Computed values

Mo [Im-3m, #229], Pt impurity on the (110) surface, Pt terrace adatom, non-reconstructed (5 4 -1) slab, steps ∥ [1-11], 11.5 Å terraces, 8.1 Å of step per adatom
functional: DFT (PBEsol)
remark: converged only to about 0.04 eV
WF shift vs. the pristine surface: -0.09 eV

Cu [Fm-3m, #225], Pb impurity on the (111) surface, top-layer Pb_Cu substitution midway between A steps, unreconstructed (557) vicinal with 12.4 Å wide terraces, 1 Pb per 7.6 Å of step
functional: DFT (PBEsol)
remark: converged only to about 0.04 eV
WF shift vs. the pristine surface: -0.20 eV